Simulation summary

Within HSE06, Sn on Si's site near the interface of SiO2 on the polar faces of 4H-SiC (1.2 Å into the amorphous SiO2 from interface 2, the C face, (000-1), of 4H-SiC against SiO2, at a site bonded to 1 C + 3 O) (remark: one site in one model; includes a wider rearrangement of the stack; its depth differs with its charge; this method missed its lab check) is found to have an effective correlation energy U (charge -1) of 0.33 eV.